Computed values

We ran r2SCAN with HSE06 band edges on a crystalline Re<sub>3</sub>Zr/ZrO<sub>2</sub> gate stack (remark: a learned potential made the glass; doubtful) and found that its Schottky barrier Φ<sub>p</sub> is 4.045 eV.